- reaction 3 Ir(acac)(CO)2(g) + 10 SiH3Cl(g) → Ir3Si5(s) + 3 CH3C(O)CHCCH2(g) + 5 SiCl2(g) + 3/2 CO2(g) + 9/2 CO(g) + 15 H2(g) + 3/2 H2O(g), acac: acetylacetonate: ωB97M(2) with measured sublimation enthalpies and rev-vdW-DF2's formation energy of the solid (remark: the same calculation in ωB97M-V missed its lab check) enthalpy change of the reaction at 298 K 9.92 eV
- H-saturated Si(100)-(2×1) dimer surface, one H per dimer atom, reaction Si-H* + MoCl5 → Si-Cl* + MoHCl4 (ligand's swap with surface hydrogen), surface supercell of 1.18 nm²: rev-vdW-DF2//r²SCAN+rVV10 (remark: not checked against measurements) energy barrier measured from the adsorbed state 0.64 eV, apparent activation energy (TS relative to the separated reactants) -0.08 eV, barrier for the back reaction of the adsorbed products 0.45 eV, overall energy barrier including desorption (largest rise from any state to a later one) 0.64 eV
- Pca21-phase Hf₀.₅Zr₀.₅O₂ doped with 6.25% Al and 6.25% Gd (cation-site basis) and containing 3.12% compensating O vacancies (O-site basis), cell and ions relaxed to zero stress, single Hf₁₄Zr₁₄Al₂Gd₂O₆₂ SQS cell, single-domain state, 1 along the long axis, 3 along P measured from the fluorite phase: GGA-PBEsol (remark: not checked against measurements; uncertain, as one strain is very soft) d31 piezoelectric coefficient 1.7 pm/V, d32 piezoelectric coefficient -2.6 pm/V, d15 piezoelectric coefficient -4.4 pm/V, d24 piezoelectric coefficient 22.1 pm/V
- polar orthorhombic ZrO₂ (space group Pca2_1) with 3.12% of the cations replaced by Mg and 6.25% by Ta, cell and ions relaxed to zero stress, single Zr₂₉Ta₂MgO₆₄ SQS cell, single-domain state, 1 along the long axis, 3 along P measured from the fluorite phase: LDA (remark: not checked against measurements) d33 piezoelectric coefficient -3.5 pm/V, d31 piezoelectric coefficient -1.2 pm/V, d32 piezoelectric coefficient -2.8 pm/V, d15 piezoelectric coefficient -2.2 pm/V, d24 piezoelectric coefficient 9.1 pm/V, effective thin-film piezoelectric constant d33,f, clamped in plane, along c -4.82 pm/V
- a-SiO₂ with 4.1 OH/nm², reaction O-H* + O-MoCl4* → (O)2MoCl3* + HCl (later ligand exchange; following O-H* + MoCl5 → O-MoCl4* + HCl; the grafted Mo is bonded to one O and one OH of the surface), surface supercell of 1.45 nm²: RPBE//r²SCAN+rVV10 (remark: not checked against measurements; one patch of a glass that a learned potential made) reaction energy to the separated products 0.47 eV, energy of reaction to the adsorbed products (desorption not included) 0.67 eV, energy cost of desorbing the gaseous product from the surface -0.20 eV
- Cu (111), bare, reaction [C6H6N]* + CoCp2 → C5H5* + [C6H6N]Co(C5H5) (CoCp2 = bis(cyclopentadienyl)cobalt) at a full inhibitor layer of aniline (bound by aniline → C6H6N* + ½ H2; 5.4 per nm²), less one molecule per cell,, at a gas pressure of 10 Pa, in a 1.48 nm² simulation cell: transition-state theory on r²SCAN+rVV10 (remark: not checked against measurements; a lower path may exist; an inhibitor lifts off the surface, over an unknown barrier; from a constrained structure, not a true saddle; with estimated vibrations) log10(ν / s⁻¹) of the reaction out of the adsorbed state at 250 °C 11.2, common logarithm of the forward reaction rate coefficient (per second, from the adsorbed state) at 250 °C -22.6
- gas-phase silylation Cu(dmap)2 + SiH4 → Cu(SiH3)(dmap) + Hdmap, Hdmap: 1-dimethylamino-2-propanol, dmap: 1-dimethylamino-2-propoxide: PBE0-D3(BJ)//ωB97X-D3(BJ) (remark: not checked against measurements; the saddle lies below the separated products) activation enthalpy at 298 K relative to the separated reactants on the doublet surface 74.0 kJ/mol
- gaseous BH2(SMe), name: (methanethiolato)borane: binary-encounter-Bethe (BEB) theory on Hartree-Fock orbitals with an ωB97M-V threshold (remark: not checked against measurements) ionization rate constant Kiz for Maxwellian electrons at Te = 2 eV 2.1e-16 m³/s, ionization rate constant Kiz for Maxwellian electrons at Te = 3 eV 1.8e-15 m³/s, ionization rate constant Kiz for Maxwellian electrons at Te = 5 eV 1.2e-14 m³/s, ionization rate constant Kiz for Maxwellian electrons at Te = 10 eV 6.4e-14 m³/s
- amorphous In-Zn mixed oxide with a molar In-to-Zn ratio of 1:1, In atom (neighbours O at 2.14, 2.17, 2.25, 2.32 and 2.41 Å; H at 1.81 Å; nearest metal Zn at 3.06 Å; 1.81 Å from the defect) at an O vacancy holding two H (charge 0; as two H on metals; the missing O was bonded to 4 In; nearest metals In at 2.1 Å, In at 2.2 Å, In at 2.2 Å, In at 2.3 Å and Zn at 3.5 Å): HSE06 on r²SCAN geometries (remark: such values missed their lab check, which had only other elements; a learned potential made the glass) ¹¹⁵In NMR quadrupolar coupling parameter C_Q -317 MHz, quadrupole asymmetry parameter η 0.46
- amorphous InGaZnO4 of low density (5.24 g/cm³), O atom (bonded to 1 In and 3 Zn; 3.98 Å from the defect) at an O vacancy holding two H (charge +2; as one H on metal and a hydroxyl; the missing O was bonded to 2 Ga and 1 Zn; nearest metals Ga at 1.7 Å, Ga at 1.9 Å, In at 4.0 Å, Ga at 4.0 Å and Zn at 4.2 Å): LAK on r²SCAN geometries (remark: such values missed their lab check; a learned potential made the glass) ¹⁷O quadrupolar coupling constant C_Q -1.72 MHz
- TaSnS₂ (P6₃/mmc), structure optimized with r2SCAN: r²SCAN + SOC ρ₀λ product along a (constant mean free path approximation) 15.0 ×10⁻¹⁶ Ω m², c-axis ρ₀λ figure of merit in the constant-mean-free-path approximation 63.6 ×10⁻¹⁶ Ω m², ρ0λ from the directionally averaged conductivity in the constant-mean-free-path approximation 20.2 ×10⁻¹⁶ Ω m²
- the reaction SiClF2* → SiF2* + Cl* on Si-terminated tetragonal MoSi2(112): harmonic transition-state theory on r²SCAN+rVV10//rev-vdW-DF2 (remark: the same calculation in rev-vdW-DF2 missed its lab check on barriers; the saddle has no imaginary mode on a rigid slab) 200 °C forward rate constant, log10(k/s⁻¹) 9.4, 300 °C forward rate constant, log10(k/s⁻¹) 9.9, 400 °C forward rate constant, log10(k/s⁻¹) 10.2, log10 of the reverse reaction rate per site in s⁻¹ at unit coverages and 300 °C 8.1
- bare Si(100)-p(2x2) slab with buckled dimers compared with an amorphous SiO₂ slab terminated by 4.1 OH per nm², initial uptake of SiCl4 with no inhibitor, 10 Pa precursor partial pressure: transition-state theory on r²SCAN+rVV10 (no better than guessing on published processes) (remark: this method missed its lab check on sticking probabilities; first steps on ideal surfaces, not a film's selectivity; one patch of a glass that a learned potential made; the reference surface relaxed to a lower form; the slab has a lower form; this approach missed its lab check on selectivity; uptake on bare Si may be too low) log10 uptake rate ratio (bare Si to SiO₂) at 400 °C 5.2, log10 uptake rate ratio (bare Si to SiO₂) at 500 °C 4.8, log10 uptake rate ratio (bare Si to SiO₂) at 600 °C 4.3
- gas-phase dissociative electron attachment e⁻ + HfCpMe → HfMe⁻ + Cp: B2GP-PLYP-D3(BJ)//ωB97X-D3(BJ) (remark: not checked against measurements) reaction threshold energy from thermochemistry at 0 K 4.44 eV
- reaction Rh(cod)(Cp)* → Rh(cyclo[CH2CH2CHCHCH2CHCHCH])(Cp)* + H* on Rh(111) precovered with 5.7 NH per nm², 1.57 nm² cell, cod: 1,5-cyclooctadiene: rev-vdW-DF2 (remark: this method missed its lab check on clean surfaces' barriers) activation energy from the adsorbed reactant 1.35 eV, ETS relative to the gas-phase reactant 0.31 eV
- gaseous ScI2(OH)⁺, doublet, rearranged, cation of: hydroxodiiodoscandium: ωB97X-D3(BJ) minimum internuclear distance r_min(Sc–I) 2.677 Å, Sc–O separation 1.784 Å